At the r2SCAN ΔSCF on r2SCAN+rVV10 geometries level, a surface Zr atom (bonded to 6 O, and to N of the adsorbate; 1.3 Å below the adsorbate-free surface's top heavy atom) beside the adsorbed product of the step O-H* + O-Hf(NMe2)3* → (O)2Hf(NMe2)2* + HNMe2 (earlier: Hf(NMe2)4 binds at O-H and loses NMe2 as HNMe2) on OH-terminated m-ZrO₂(-111) (4.5 bridging OH nm⁻²) (coverage 0.75 per nm²) (remark: its lab check passed, but had no case like this; the product may have lower forms; less sure for a transition metal in a compound) shows a zirconium 3d5/2 core-electron binding energy shift (ΔCEBE) from the same level in the substrate of -0.12 eV, an initial-state component of the Zr 3d5/2 binding energy shift with respect to the substrate line of -0.10 eV and a relaxation contribution to the Zr 3d5/2 chemical shift with respect to the substrate peak of -0.02 eV.